When the monoclinic Cd<sub>2</sub>P<sub>3</sub>SbSi<sub>2</sub> (201) surface (C2) is calculated with r²SCAN, the specific surface energy is 0.69 J/m^2. We ran GGA-PBEsol on the orthorhombic CoIn<sub>2</sub> (011) surface (Fddd) (spin-paired calculation) and found that its specific surface energy is 0.93 J/m^2.